monoclinic ZrV2Pd8 [C2/m, No. 12] by DFT (r2SCAN) => formation energy -0.44 eV/atom
cubic Ba2NiTaO6 [Fm-3m, No. 225] by r²SCAN+U => bulk over shear modulus 1.95, longitudinal sound speed 5.46 km/s, transverse sound speed 3.01 km/s, mean sound speed 3.36 km/s, Debye temperature 424 K, minimum lattice thermal conductivity 1.1 W/(m K)
Mn2O3 [P-1] by r²SCAN+U => mean electron effective mass 1.40 m_e
monoclinic CaFeF5 [P21/c, No. 14] by r²SCAN+U => hole mass (along b) 4.1 m_e, hole mass (at 2° from the normal to the bc plane) 23 m_e
hexagonal SrRh2Ga3 [P6/mmm, No. 191] by DFT (r2SCAN) => resistivity times mean free path along worst axis 19.8 ×10⁻¹⁶ Ω m²
orthorhombic Fr5HCl4 [Immm, No. 71] by r²SCAN + SOC => valence spin splitting 0.00 meV, valence spin splitting coefficient α 0.00 eV Å, conduction spin splitting 0.00 meV, conduction spin splitting coefficient α 0.00 eV Å
Nb9MoO25 [C2] by r²SCAN+U => elastic constant (C11) 277 GPa, elastic constant (C12) 119 GPa, elastic constant (C13) 62.8 GPa, elastic constant (C22) 306 GPa, elastic constant (C23) 119 GPa, elastic constant (C33) 278 GPa
cubic ScMg3 [Pm-3m, No. 221] by DFT (r2SCAN) => absorption of a small sphere in water (400 to 700 nm) 19 μm²/μm³, absorption of a small sphere in water (700 to 1350 nm) 5.6 μm²/μm³
hexagonal Sc3Ru3GeSi2 [P-62m, No. 189] by DFT (r2SCAN) => states at the Fermi level 0.30 per eV per atom
rhombohedral KCa2AtO6 [R3, No. 146] by DFT (r2SCAN) => mean Bader charge (K) 0.85 e, mean Bader charge (Ca) 1.62 e, mean Bader charge (At) 3.28 e, mean Bader charge (O) -1.23 e
orthorhombic MgPa2S5 [Pbam, No. 55] by DFT (r2SCAN) => hole mass (along b) 0.95 m_e, hole mass (along c) 2.5 m_e, hole mass (along a) 3.9 m_e
orthorhombic BaMgS2 [Pnma, No. 62] by r²SCAN+rVV10 => hole mass (along a) 0.39 m_e, hole mass (along c) 5.3 m_e, hole mass (along b) 8.2 m_e